Formula; Symmetry; Functional; Remark; Formation energy referenced to the I-4m2 phases of InSb and InAs [meV per atom]
ordered InSb0.5As0.5; I-42d, tetragonal; r2SCAN+SOC; doubtful: it includes the strain energy of another functional's geometry; -1.475